Calculated properties

Formula & Theory & Remark & Heat of reaction at 298 K (ΔH) [eV] \\
\hline
reaction 1/2 [RhCl(PF3)2]2(g) + 1/2 H2(g) → Rh(s) + 2 PF3(g) + HCl(g) & ωB97M-V with measured sublimation enthalpies & this method missed its lab check & 0.63 \\
reaction Ti(N(CH3)2)4(g) + 3 AlH3(N(CH3)3)(g) → Al3Ti(s) + 3 N(CH3)3(g) + 4 CH3NCH2(g) + 13/2 H2(g) & ωB97M-V with measured sublimation enthalpies and rev-vdW-DF2's formation energy of the solid & this method missed its lab check & 4.27 \\
W(CH3)6 (g) + 12 N2O (g) = W (s) + 6 CO2 (g) + 9 H2 (g) + 12 N2 (g) & ωB97M-V with measured sublimation enthalpies & this method missed its lab check & -37.62 \\
reaction MoCp(CO)2(NO)(g) + 21/4 O2(g) → Mo(s) + 4 CO2(g) + 3 CO(g) + 1/2 N2(g) + 5/2 H2O(g) & ωB97M(2) with measured sublimation enthalpies & the same calculation in ωB97M-V missed its lab check & -23.00 \\